{"formula": "hexagonal Co₂GeTe₅", "sg": "P6₃/mmc, #194", "xc": "r2SCAN+rVV10", "calculated band gap [eV]": 0.00}
{"formula": "monoclinic MnZnSb₂", "sg": "P2₁/c, #14", "xc": "r2SCAN+rVV10", "calculated band gap [eV]": 0.00}
{"formula": "Fr2SrCdAt6", "sg": "P21/c", "xc": "HSE06 hybrid DFT", "calculated band gap [eV]": 2.59}
{"formula": "monoclinic RuXeF₇", "sg": "P2₁/c, #14", "xc": "HSE06 hybrid DFT", "calculated band gap [eV]": 3.51}
{"formula": "tetragonal tetrairon nitride (Fe₄N)", "sg": "P-4m2, #115", "xc": "r2SCAN meta-GGA", "calculated band gap [eV]": 0.00}
{"formula": "triclinic LiAl(CO₃)₂·10H₂O", "sg": "P-1, #2", "xc": "HSE06 hybrid DFT", "calculated band gap [eV]": 7.00}
{"formula": "Pd2TiO6", "sg": "P2/m", "xc": "r2SCANh", "calculated band gap [eV]": 0.97}
{"formula": "hexagonal BeSc₃C₂F₃", "sg": "P6₃mc, #186", "xc": "r2SCAN meta-GGA", "calculated band gap [eV]": 0.31}
{"formula": "orthorhombic Ca₂Fe₂TaN₅", "sg": "Pbam, #55", "xc": "r2SCAN meta-GGA", "calculated band gap [eV]": 0.94}
{"formula": "hexagonal silicon pyrophosphate (SiP₂O₇)", "sg": "P6₃/m, #176", "xc": "HSE06 hybrid DFT", "calculated band gap [eV]": 8.19}
{"formula": "hexagonal Mn₂Rh₂S₅", "sg": "P6₃/mmc, #194", "xc": "r2SCAN+rVV10", "calculated band gap [eV]": 0.00}
{"formula": "tetragonal MnCoSi₄", "sg": "P4/mmm, #123", "xc": "r2SCAN meta-GGA", "calculated band gap [eV]": 0.00}
{"formula": "MgIn2Ga", "sg": "P1", "xc": "r2SCAN meta-GGA", "calculated band gap [eV]": 0.00}
{"formula": "triclinic Sr₃O₂(SO₄)", "sg": "P-1, #2", "xc": "r2SCAN meta-GGA", "calculated band gap [eV]": 3.74}
{"formula": "trigonal Li₂Fe₂Ru₂O₉", "sg": "P3c1, #158", "xc": "HSE06 hybrid DFT", "calculated band gap [eV]": 2.10}
{"formula": "In2SeS", "sg": "P3m1", "xc": "G0W0 with spin-orbit coupling", "calculated band gap [eV]": 1.39}